| Compound | Space group | System | Functional | Remark | Result | experiment |
|---|---|---|---|---|---|---|
| cubic diamond (carbon) | - | H_{i} center, in the lowest form on its migration path | HSE06 | the same calculation in r2SCAN missed its lab check | lowest principal elastic dipole moment at charge -1 and EF = Ev (positive sign: defect expands the lattice) 2.5 eV; intermediate principal component of the defect elastic dipole in charge state -1, Fermi energy at the valence-band maximum, positive for a defect that expands the host 2.5 eV; most positive principal value of the elastic dipole tensor for charge state -1, Fermi level pinned at the VBM (positive for an expansive defect) 42.1 eV | - |
| TiI3 adsorbed on Al-terminated γ-TiAl(110) | - | - | detailed balance with unit sticking on optB88-vdW//rev-vdW-DF2 | the same calculation in rev-vdW-DF2 missed its lab check on binding energies | log10 of the desorption rate constant in s⁻¹ at 200 °C -13.5; log10 of the desorption rate constant in s⁻¹ at 300 °C -8.1; log10 of the desorption rate constant in s⁻¹ at 400 °C -4.3 | - |
| amorphous Si3N4 with 4.3×10¹⁴ cm⁻² NH2 and 4.3×10¹⁴ cm⁻² NH | - | reaction N-H* + Ru(tmm)(CO)3 → N-Ru(CO)3(tmm·H)* (Ru(tmm)(CO)3 = tricarbonyl(trimethylenemethane)ruthenium) at a full inhibitor layer of benzoic acid (bound by PhCOOH + NH2* → C7H5O2* + NH3; 4.3 per nm²), 1.16 nm² cell | ωB97M-V//r2SCAN+rVV10 | not checked against measurements; from a constrained structure, not a true saddle; its edge-sharing tetrahedra may be unusually reactive; one patch of a glass that a learned potential made; the slab has a lower form | transition-state energy referenced to the reactants at infinite separation 4.35 eV; transition-state energy relative to the adsorbed state 4.92 eV; inhibitor-induced shift in transition-state energy (inhibited minus uninhibited surface, each at its best site) 3.80 eV | - |
| clean m-ZrO2 (-111) surface | - | etch step CF3I(g) → CF3 (on 1 O and 1 Zr) + I (on 2 Zr) (CF3I breaking its C-I bond), 1.33 nm² cell | r2SCAN+rVV10 | - | ZPE correction to Ea (adsorbed state → TS) -0.03 eV; zero-point correction to the barrier measured from the separated reactants -0.02 eV; zero-point energy correction to the adsorption energy prior to reaction 0.02 eV; ΔZPE_rxn (separated reactants → product) 0.05 eV | - |
| indium zinc oxide (amorphous, 1 In per 5 Zn) | - | Zn atom (bonded to 5 O; 3.98 Å from the defect) at an O vacancy holding one H (charge +1; as H on metal; the missing O was bonded to 1 In and 4 Zn; nearest metals Zn at 1.8 Å, Zn at 2.2 Å, In at 2.2 Å, Zn at 2.6 Å and Zn at 2.7 Å) | r2SCAN | such values missed their lab check; a learned potential made the glass | zinc-67 quadrupolar coupling C_Q 11.5 MHz; quadrupole asymmetry parameter η 0.65 | - |
| dimerized Si(100)-(2×1) with one terminal Si-F bond per dimer atom | - | etch step (*Si)2(*SiF)CF → the surface without it + CF2(g) (CF2 leaving, with its neighbour's F; C in place of the reacting Si atom), 1.18 nm² cell | HSE06-D3(BJ)//r2SCAN+rVV10 | its k-points omit Γ, so the gap may be too wide | calculated Eg of the thin slab before reaction, surface states included 1.84 eV; pre-reaction highest occupied energy level of the slab with respect to vacuum -7.14 eV; lowest unoccupied level of the slab relative to the vacuum level before reaction -5.30 eV | - |
| indium-doped Al0.83Sc0.17N, rocksalt phase, doping level 8.33% of cation sites | - | stress-free, one quasi-random Al36Sc8In4N48 cell | LDA | the same calculation in r2SCAN+rVV10 missed its lab check | ΔE vs. wurtzite (B4) 177.8 meV per formula unit | - |
| 4H-silicon carbide | - | nearest-neighbor As_{Si}–H_{i} pair, 4H polytype, charge 0, on the Si site with 4 C at 1.88 to 1.89 Å, atom: C with 3 Si at 1.88 to 1.91 Å and 1 As at 1.93 Å, 1.9 Å from the defect | PBEsol ΔSCF on r2SCAN geometries | such values missed their lab check | C 1s XPS chemical shift vs. the equivalent site in the defect-free crystal 0.50 eV; C 1s core-level shift with respect to the site-averaged pristine bulk value 0.47 eV | - |
| titanium disilicide (TiSi2) | Cmcm | F interstitial migration, in the fastest direction, along [001], under 1 bar of F2, as if the solution stayed dilute and no compound formed | r2SCAN+rVV10 + harmonic transition-state theory on rescaled r2SCAN geometries and vibrations | not checked against measurements | base-10 logarithm of the permeability in atoms per meter per second at 100 °C 7.5; base-10 logarithm of the permeability in atoms per meter per second at 400 °C 12.1; base-10 logarithm of the permeability in atoms per meter per second at 800 °C 14.3 | - |
| non-crystalline In–Ga–Zn oxide with [In]:[Ga]:[Zn] = 2:1:1 | - | O atom (bonded to 1 In and 2 Ga; 2.91 Å from the defect) at interstitial H (charge -1; as a hydroxyl; nearest metals In at 2.8 Å, In at 2.8 Å, In at 2.9 Å, In at 3.0 Å and In at 3.1 Å) | r2SCAN | such values missed their lab check; a learned potential made the glass; it may ionize in a larger cell; metals trap two of the electrons, and in HSE06 such forms are almost never as stable as charge +1; includes a lasting rearrangement of the glass | C_Q(¹⁷O) 4.92 MHz; quadrupole asymmetry parameter η 0.40 | - |
| an adatom of Bi on free-standing monolayer InSe | - | - | r2SCAN+rVV10+SOC | its spin or shape changed in this method; such values missed their lab check | (2+/+) double donor level above the valence band -0.63 eV; (2+/+) double donor level below the conduction band 2.68 eV; CTL (+2/+1) w.r.t. vacuum -6.87 eV; (+/0) donor level above the valence band 0.98 eV; (+/0) donor level below the conduction band 1.07 eV; CTL (+1/0) w.r.t. vacuum -5.26 eV | - |
| dissociative electron ionisation of an isolated MoSCl3 molecule into MoCl3⁺, atomic sulfur and 2 outgoing electrons | - | - | CCSD(T)//ωB97X-D3(BJ) | not checked against measurements; some of this molecule's thresholds have a large triples correction | 0 K thermochemical threshold energy 13.09 eV | - |
| non-crystalline In–Ga–Zn oxide with [In]:[Ga]:[Zn] = 1:1:4 | - | O atom (bonded to 4 Zn; 3.00 Å from the defect) at an O vacancy holding one H (charge -1; as H on metal; the missing O was bonded to 1 Ga and 2 Zn; nearest metals Zn at 1.6 Å, Zn at 1.7 Å, Zn at 2.1 Å, Zn at 2.2 Å and Zn at 3.3 Å) | HSE06 on r2SCAN geometries | such values missed their lab check; a learned potential made the glass; it may ionize in a larger cell; metals trap two of the electrons, and in HSE06 such forms are almost never as stable as charge +1; includes a lasting rearrangement of the glass | C_Q(¹⁷O) -1.91 MHz | - |
| C2H6(ads) → C2H5(ads) + H(ads) on Al-terminated RuAl(100) | - | - | harmonic transition-state theory on RPBE//rev-vdW-DF2 | - | log10(kf/s⁻¹) at 200 °C -5.6; log10(kf/s⁻¹) at 300 °C -2.8; log10(kf/s⁻¹) at 400 °C -0.8; log₁₀(k_−1/s⁻¹), reverse step, per site with θ = 1 for each reacting adsorbate, T = 300 °C -0.3; log10 of the reaction probability per incident gas molecule at 300 °C -17.3 | - |
| MoF6 adsorbed on bare α-Al2O3(0001) | - | coverage 0.73 per nm², intact | ωB97M-V//r2SCAN+rVV10 | not checked against measurements; partly dissociated, with a bond stretched by over 18%; at best metastable, as a reacted form is lower in r2SCAN+rVV10; a bond of the surface opens | ΔE_ads (negative means binding) -2.19 eV | - |
| an adlayer of BH on Ru(10-15) | - | 1.35 nm² cell | rev-vdW-DF2 | the surface itself rearranges | Φ(θ = 20.7 nm⁻²) 5.04 eV; q_Bader per adsorbate (average, 20.7 nm⁻²) 0.01 e; Φ(θ = 21.4 nm⁻²) 4.83 eV; q_Bader per adsorbate (average, 21.4 nm⁻²) 0.01 e; Φ(θ = 23.6 nm⁻²) 4.87 eV; q_Bader per adsorbate (average, 23.6 nm⁻²) 0.00 e | - |
| monoclinic ZrO2 (P21/c) alloyed with Lu and Ta at 6.25% and 6.25% of the metal sites, respectively | - | stress-free, one quasi-random Zr28Lu2Ta2O64 cell | r2SCAN+rVV10 | not checked against measurements | mean electronic dielectric constant 4.90 | - |
| amorphous In-Zn oxide (In:Zn = 2:1) | - | Zn atom (neighbours O at 1.99, 2.02 and 2.04 Å; H at 1.62 Å; nearest metal In at 2.90 Å; 1.62 Å from the defect) at an O vacancy holding one H (charge +1; as H on metal; the missing O was bonded to 3 In and 1 Zn; nearest metals Zn at 1.8 Å, In at 2.1 Å, In at 2.3 Å, In at 2.6 Å and In at 3.4 Å) | r2SCAN | not checked against measurements; a learned potential made the glass; without the cell's charged background, about 0.2 eV higher per unit of positive charge; with the core hole its sign may differ | initial-state zinc 1s core-electron binding energy minus its mean value in the film without defects 0.65 eV; initial-state chemical shift of the Zn 1s XPS binding energy from the same atom's defect-free value 0.48 eV | - |
| CaZnPb | P63/mmc | - | r2SCAN | - | a-axis lattice constant 4.624 angstrom; unit-cell parameter c 8.485 angstrom | - |
| clean InP(110) with adsorbed MoO2Cl2 | - | coverage 0.68 per nm², intact | ωB97M-V//r2SCAN+rVV10 | the same calculation in r2SCAN+rVV10 missed its lab check | ΔE_ads (negative means binding) -1.52 eV | - |
| clean Si(001)-2×1, strained by −1.5% in its plane | - | reaction S (adatom) + Si (top layer) → S (top layer) + Si (adatom) (an adatom's exchange into the top layer), 2.29 nm² cell | HSE06-D3(BJ)//r2SCAN+rVV10 | not checked against measurements; a bare dimer is flat rather than buckled in some state | energy change of the reaction 1.01 eV; reaction energy for forming the product at the most favorable site found 0.62 eV | - |
| indium zinc oxide (amorphous, 1 In per 1 Zn) | - | In atom (bonded to 5 O; to 6 O without the defect; 2.18 Å from the defect) at an O vacancy (charge 0; the missing O was bonded to 3 In and 1 Zn; nearest metals Zn at 1.9 Å, In at 2.1 Å, In at 2.2 Å, In at 2.7 Å and Zn at 3.3 Å) | HSE06 on r2SCAN geometries | such values missed their lab check, which had only other elements; a learned potential made the glass; the structure isn't a minimum in HSE06; it may ionize in a larger cell | ¹¹⁵In C_Q -197 MHz | - |
| amorphous TiO2 surface bearing 4.1 OH groups per nm² | - | reaction O-H* + Hf(NMe2)4 → O-Hf(NMe2)3* + HNMe2 (Hf(NMe2)4 = tetrakis(dimethylamido)hafnium) at a full inhibitor layer of trimethoxy(propyl)silane (bound by Si(nPr)(OMe)3 + H* → SiC5H13O2* + CH4O; 2.0 per nm²), less one molecule per cell,, 1.46 nm² cell | HSE06-D3(BJ)//r2SCAN+rVV10 | not checked against measurements; from a constrained structure, not a true saddle; one patch of a glass that a learned potential made | transition-state energy referenced to the reactants at infinite separation -0.96 eV; transition-state energy relative to the adsorbed state 0.13 eV; inhibitor-induced shift in transition-state energy (inhibited minus uninhibited surface, each at its best site) 1.36 eV | - |
| adsorbed CH3CHOH on Mo(110) with preadsorbed Br at 5.3 atoms/nm² | - | 1.12 nm² cell | optB88-vdW//rev-vdW-DF2 | the same calculation in rev-vdW-DF2 missed its lab check on clean surfaces; the layer rearranges into a higher form than its reference, and a lower one may exist | formation energy w.r.t. CH4(g) + H2O(g) + H2(g) 1.54 eV; E_ads − E_ads(clean surface), positive if weaker 0.57 eV | - |
| lithium- and aluminum-codoped wurtzite ZnO, with 4.17% and 4.17% of cation sites occupied, respectively | - | stress-free, one quasi-random Zn44Li2Al2O48 cell | LDA | not checked against measurements | κ⊥ (static, perpendicular to c, fixed strain) 9.03; static dielectric constant parallel to c at constant strain, ε∥^S 9.80 | - |
| cubic cadmium sulfide | F-43m | Ta_{i} center | r2SCAN | - | minimum Ta–S interatomic distance in charge state +5 2.28 angstrom; minimum Ta–S interatomic distance in charge state +4 2.35 angstrom; minimum Ta–S interatomic distance in charge state +2 2.33 angstrom; minimum Ta–S interatomic distance in charge state +1 2.43 angstrom | - |
| amorphous HfO2 with 6.7 OH per nm² | - | SnCl4 adsorbed, 1.19 nm² cell | optB88-vdW//r2SCAN+rVV10 | not checked against measurements; one patch of a glass that a learned potential made | E_ads of the molecule (negative = bound) -1.96 eV | - |
| ZrCuSiAs | P4/nmm | - | r2SCAN | - | a-axis lattice constant 3.650 angstrom; unit-cell parameter c 9.706 angstrom | a = 3.674, c = 9.571 Å (ZrCuSiAs type) |
| CH3F adsorption complex on fully NH-terminated TiN(111), the NH sitting in the following N layer positions | - | coverage 1.08 per nm², intact | r2SCAN+rVV10 | an idealized termination | minimum non-bonding separation of adsorbate F from surface H 2.44 angstrom; maximum change in C–F bond length upon adsorption 0.007 angstrom; maximum change in C–H bond length upon adsorption -0.001 angstrom | - |
| TiAlN2 | I41/amd | Cu on N's site, an ordered alloy | r2SCAN | - | q_Bader(Cu) -1.65 e; Cu magnetic moment 0.0 μ_B; V_rel 11.5 Å³; d_min(Cu-Ti) 2.19 angstrom; d_min(Cu-Al) 2.24 angstrom | - |
| RhO(CH2CHCHCH2) on Rh(111) | - | - | r2SCAN+rVV10//rev-vdW-DF2 | the same calculation in rev-vdW-DF2 missed its lab check; the slab's lower magnetic state isn't used | formation energy referenced to solid Rh and gas-phase CH4, H2O and H2 4.46 eV | - |
| Cu2O(100) surface bearing 5.6 bridging OH groups per nm², representing the native oxide of copper | - | reaction O-H* + MoCl5 → O-MoCl4* + HCl at a full inhibitor layer of butanethiol (bound by BuSH + OH* → C4H9S* + H2O; 5.6 per nm²), less one molecule per cell,, 1.43 nm² cell, gas at 10 Pa | transition-state theory on HSE06-D3(BJ)//r2SCAN+rVV10 | not checked against measurements; its electronic state is in doubt; with estimated vibrations | log10 of the net turnover frequency in s⁻¹ at 250 °C, neglecting competing reactions 1.2; log10 of the net turnover frequency in s⁻¹ at 400 °C, neglecting competing reactions 1.7; log10 of the net turnover frequency in s⁻¹ at 550 °C, neglecting competing reactions 1.2 | - |